[HSE06] In2AuLa3Mg3 (No. 189), (10-10) slab, slab thickness = 13.3 Å: workfunction = 2.9 eV
[mBEEF] GaPd2MgSr (No. 119), (100) slab, slab thickness = 6.3 Å: workfunction = 3.7 eV
[r2SCAN] Ir8Rh (I4/mmm), (100) surface, 16.2 Å film: workfunction = 4.9 eV
[r2SCAN] SnIr2U2 (No. 127), (100) slab, slab thickness = 7.6 Å (remark: doubtful): workfunction = 3.2 eV
[PBEsol] Ga2MgCa (No. 225), (110) slab, slab thickness = 4.9 Å (remark: doubtful): workfunction = 3.1 eV
[r2SCAN] RuIrNi2Al4 (R-3m), (11-20) surface, 8.3 Å film: workfunction = 5.0 eV
[vdW-DF-cx] Ru2LaP2 (No. 139), (101) slab, slab thickness = 11.3 Å: workfunction = 4.5 eV
[r2SCAN] AgMgBa, film with its surfaces parallel to the (001) planes, thickness ≈ 9 Å, indices referred to the ordered cell, Sr substituted for the outermost Ba: workfunction = 2.5 eV
[HSE06] Pt3Si (No. 62), (001) slab, slab thickness = 13.8 Å: workfunction = 5.0 eV
[r2SCAN] Cu2GeSeTe2 (Imm2), (010) surface, 12.3 Å film: workfunction = 4.9 eV
[HSE06] CuTi2H2 (No. 139), (100) slab, slab thickness = 7.8 Å: workfunction = 3.7 eV
[vdW-DF-C09] AlIrLu (No. 189), (10-10) slab, slab thickness = 12.0 Å: workfunction = 2.9 eV
[rev-vdW-DF2] Pt2Pd2Sn (C2/m), (001) surface, 13.3 Å film: workfunction = 5.4 eV
[SOGGA] Ag2YLa (No. 225), (110) slab, slab thickness = 7.8 Å: workfunction = 3.0 eV
[r2SCAN] AlGa2Au3, film with its surfaces parallel to the (001) planes, thickness ≈ 10 Å, indexed as {001} in the underlying tetragonal cell: workfunction = 4.1 eV
[HSE06] CrMo4W4 (No. 69), (010) slab, slab thickness = 4.7 Å: workfunction = 4.1 eV